Calculated properties

DFT-r2SCAN run on cubic RuAl (space group Pm-3m), S diffusing interstitially (remark: not checked against measurements) finished: migration barrier for 3D diffusion without ZPE correction = 1.13 eV, ZPE-corrected migration barrier for 3D diffusion = 1.11 eV
ωB97M-V//ωB97X-D3(BJ) run on formation of [SiH₃]⁻ and rearranged [Sn(SiH₃)₂]⁺ from Sn(SiH₃)₃(g) by an electron-impact ion-pair process (remark: not checked against measurements) finished: minimum energy thermochemically required for the reaction at 0 K = 7.92 eV
ωB97X-D3(BJ) run on gaseous Lu(OH)2, name: dihydroxolutetium finished: q_Hirshfeld(Lu) = 0.60 e, Hirshfeld charge on each OH ligand = -0.30 e, Hirshfeld ρ_s(Lu) = 0.96, net Hirshfeld spin on each coordinated OH group = 0.02
r2SCAN+rVV10 run on Zr-doped t-HfO₂ (P42/nmc) at 50% of cation sites, with dopants filling successive neighbouring cation planes perpendicular to the polar-phase c axis, supercell of Hf₁₆Zr₁₆O₆₄, σ_ij = 0 for all components finished: calculated density = 8.330 g cm⁻³, effective frequency of the polar lattice vibrations = 178 1/cm
r2SCAN+rVV10 run on SiOCH, modeled as methylated amorphous SiO₂ with 2.8 Si-CH₃ and 1.4 OH per nm², reaction O-H* + MoOF4 → O-MoF4(OH)*, surface cell area 1.45 nm² (remark: an unconfirmed saddle; one patch of a glass that a learned potential made; the slab may have a lower form) finished: lower bound for the imaginary normal-mode frequency of the first-order saddle point = 1296 1/cm
r2SCAN-D4/SMD//B3LYP-D4 with 12 explicit outer waters run on aqueous complexation reaction [In(H₂O)₆]3+ + C₃H₄N₂ = [In(C₃H₄N₂)(H₂O)₅]3+ + H₂O, ligand, in any protonation state: pyrazole (remark: the same calculation in ωB97M-V/SMD missed its lab check; the method's mean absolute error on like measurements is 1.9 log units) finished: binding constant expressed as log10 K at 25 °C = 1.8
DFT-HSE06 run on monoclinic HfO₂ (space group P2₁/c), Co(Hf) center, charge -1, spin 2, about C1 symmetry, nucleus: O with 3 Hf at 2.12 to 2.21 Å and 1 Co at 2.26 Å, 2.26 Å from the atom with the most spin finished: isotropic hyperfine parameter a for ¹⁷O = -8.48 MHz, ¹⁷O dipolar hyperfine coupling T (A∥ = a_iso + 2T) = -2.77 MHz, eQV_zz/h at the ¹⁷O nucleus = -1.12 MHz, electric field gradient asymmetry parameter = 0.43, site spin magnetisation (Voronoi-cell integration) = 0.054 electrons, N_s↑ − N_s↓ in the atom's PAW sphere = 0.004 electrons
harmonic transition-state theory on RPBE//rev-vdW-DF2 run on C₂H₄(a) → 2 CH₂(a) over W(110) finished: base-10 logarithm of the forward reaction rate constant in s⁻¹ at 200 °C = 5.0, base-10 logarithm of the forward reaction rate constant in s⁻¹ at 300 °C = 6.4, base-10 logarithm of the forward reaction rate constant in s⁻¹ at 400 °C = 7.5, log10 k_b (s⁻¹ per site, unit coverages) at 300 °C = 1.9, log10 of the reactive uptake coefficient per gas-surface collision at T = 300 °C = -1.2
r2SCAN+rVV10 run on single Bi atom on unsupported single-vacancy (SV) graphene, one C removed and the 3 vacancy-edge atoms exchanged for N, at its adsorption site (remark: this method missed its lab check) finished: absolute out-of-plane displacement from the sheet mid-plane = 1.97 angstrom
ωB97M-V//ωB97X-D3(BJ) run on the gas-phase dissociative ionization e⁻ + ZrCl3(NHtBu) → ZrCl2(NHtBu) + Cl⁺ + 2 e⁻ (remark: not checked against measurements) finished: minimum energy thermochemically required for the reaction at 0 K = 18.00 eV
DFT-PBEsol run on alpha-ThSi2-type LaSi₂, geometry optimized at the r²SCAN level finished: ballistic conductance per unit area across the (001) plane = 0.514 ×10¹⁵ S/m², ballistic conductance per unit area across the (100) plane = 0.551 ×10¹⁵ S/m², ballistic conductance per unit area across the (110) plane = 0.557 ×10¹⁵ S/m², ballistic conductance per unit area across the (101) plane = 0.541 ×10¹⁵ S/m², ballistic conductance per unit area across the (111) plane = 0.556 ×10¹⁵ S/m²
scalar-relativistic CCSD(T) run on isolated neutral Sc–Nb atom pair, most stable electronic state found within the spin-unrestricted approach (remark: unlike r2SCAN's) finished: 2M_S at R = 1.6 Å = 2, 2M_S at R = 1.8 Å = 2
transition-state theory on rev-vdW-DF2//r2SCAN+rVV10 run on amorphous Si₃N₄ with surface densities of 4.3 NH₂ and 4.3 NH per nm², TiCl4 adsorbed on a full inhibitor layer of acetic acid (bound by AcOH + NH2* → C2H3O2* + NH3; 4.3 per nm²), less one molecule per cell,, surface cell area 1.16 nm² (remark: not checked against measurements; one patch of a glass that a learned potential made; the slab has a lower form; with estimated vibrations) finished: Arrhenius activation energy for molecular desorption (250 °C) = 1.17 eV, decadic logarithm of the molecular desorption rate constant in s⁻¹ at 150 °C = 3.4, decadic logarithm of the molecular desorption rate constant in s⁻¹ at 250 °C = 6.1, decadic logarithm of the molecular desorption rate constant in s⁻¹ at 350 °C = 7.9
RPBE//r2SCAN+rVV10 run on non-crystalline Al₂O₃ with 7.2 F atoms per square nanometre, reaction Al* + 3 F* + Hhfac(g) → Al vacancy + AlF2(hfac)(g) + HF(g) at a top Al atom (originally bonded to 2 O and 2 F), 1.11 nm² supercell (remark: r2SCAN+rVV10 missed its lab check on which materials etch; one patch of a glass that a learned potential made; the surface is metastable, as it has a lower form) finished: overall ΔE per removed atom = 1.10 eV
CCSD(T)//PBE0-D3(BJ) run on gas-phase reaction Al(N(CH3)2)2Cl → AlH(N(CH3)2)Cl + CH3NCH2 (remark: not checked against measurements) finished: Δ_rH(298 K) = 163.9 kJ/mol
DFT (LDA) run on tetragonal HfO₂:Lu,Ta (P42/nmc, 12.5% Lu and 12.5% Ta relative to all cations), zero pressure, one Hf₂₄Lu₄Ta₄O₆₄ SQS (remark: not checked against measurements) finished: shortest axis of the pseudocubic unit cell = 5.024 angstrom, intermediate pseudocubic lattice parameter = 5.037 angstrom, max(a_pc, b_pc, c_pc) = 5.093 angstrom
DFT-r2SCAN run on amorphous mixed oxide of indium, gallium and zinc in the atomic proportions 2:1:1, H atom (neighbours Ga at 1.64 Å (which has 3 O), Ga at 1.86 Å (4 O), Zn at 2.18 Å (4 O); nearest O at 2.49 and 2.55 Å) at an O vacancy holding two H (charge +2; as one H on metal and a hydroxyl; the missing O was bonded to 2 Ga and 1 Zn; nearest metals Ga at 1.8 Å, Ga at 1.9 Å, Zn at 2.1 Å, Ga at 2.5 Å and Ga at 3.7 Å) (remark: such values missed their lab check, which had only other elements; a learned potential made the glass) finished: nuclear quadrupole coupling constant C_Q of ²H = 0.083 MHz, quadrupolar asymmetry parameter η_Q = 0.16
rev-vdW-DF2 run on reaction 6 Al(N(CH3)2)3(g) + 1/2 [ScBr3]2(g) → Al3Sc(s) + 3 AlBr(g) + 18 CH3NCH2(g) + 9 H2(g) (remark: this method missed its lab check, putting depositions too far uphill) finished: electronic energy change of the reaction, ΔE = 30.64 eV, reaction free energy at 200 °C with each gas at 1 bar = 10.44 eV, reaction free energy at 300 °C with each gas at 1 bar = 6.92 eV, reaction free energy at 400 °C with each gas at 1 bar = 3.39 eV
ωB97M-V/SMD//B3LYP-D4 with no outer waters run on [Au(C₆H₄N₃)(H₂O)] (solvent: water), linear, singlet, ligand bound by 1 ring N; ligand, in any protonation state: benzotriazole finished: intrinsic atomic orbital (IAO) charge of the Au atom = 0.51 e, intrinsic atomic orbital charge on the benzotriazole ligand = -0.69 e, net charge of the inner-sphere water molecule in the intrinsic atomic orbital basis = 0.18 e, charge of the most positive hydrogen atom in the intrinsic atomic orbital basis = 0.453 e
r2SCAN + transition-state theory with a kT/h prefactor run on an O vacancy near the interface of amorphous HfO2 on amorphous InGa3Zn2O8, 5.8 Å into the amorphous HfO2 from interface 1, total charge +2, reaction: H in the O vacancy + H on a nearby anion → the vacancy + H2 (remark: one path at one site in one model; not checked against measurements) finished: log10 of the ZPE-corrected forward rate constant in s⁻¹ at 125 °C = 6.8, log10 of the ZPE-corrected forward rate constant in s⁻¹ at 400 °C = 9.5, log10 of the reverse-reaction rate per second with zero-point vibrational energy correction, 125 °C = 9.2, log10 of the reverse-reaction rate per second with zero-point vibrational energy correction, 400 °C = 10.9
rev-vdW-DF2 run on substitutional Cu at a site 2.1 Å below the Mo(110) surface finished: height h of Cu above the top atoms of the bare surface = -2.18 angstrom, Cu displacement from the ideal lattice site = 0.05 angstrom, Cu–Mo NN distance = 2.72 angstrom, Bader net atomic charge Q(Cu) = -0.31 e, maximum atomic displacement d_max in the host = 0.13 angstrom
one-shot HSE06 on r2SCAN+rVV10 orbitals and geometries run on unsupported (101) nanosheet comprising 4 cationic layers of orthorhombic Pca21-Hf₀.₅Zr₀.₅O₂, (1×2) slab polarized along c, alternating planes of hafnium and zirconium, 1 O²⁻ per 74 Å² cell taken from the negative face and placed on the positive face (remark: not checked against measurements; it may have no barrier to the lower form; only metastable; the k-mesh can miss a band edge) finished: ionisation potential at the positive polar surface = 7.06 eV, ionization potential of the negatively polarized surface = 6.88 eV, E_ea (positively polarised face) = 2.17 eV, electron affinity of the negative polar surface = 2.00 eV, theoretical energy band gap (counting any surface states) = 4.89 eV
r2SCAN+rVV10 run on Sc₂O₃ glass, reaction Sc-O + H2O → Sc-OH + H-O of one molecule with one Sc-O bond, attack at the Sc of one ScO5 unit, on a typical 2.04 Å bond whose leaving O is shared by 4 Sc at 88°, 89° and 134° to it (remark: a learned potential made the glass) finished: theoretical zone-centre energy gap of the cell prior to the molecule's arrival = 4.28 eV
DFT-PBEsol run on fcc Cu, Mn(Cu) center (remark: this method missed its lab check) finished: formation energy change ΔE_form for a -1.5% hydrostatic change in cell volume = 36 meV, formation energy change ΔE_form for a +1.5% hydrostatic change in cell volume = -35 meV, E_f(ε) − E_f(0) for biaxial strain ε = -2% in the (111) plane = 58 meV, E_f(ε) − E_f(0) for biaxial strain ε = +2% in the (111) plane = -60 meV, ΔE^f (σ ∥ [100], ε = -1%) = 3 meV, ΔE^f (σ ∥ [100], ε = +1%) = -5 meV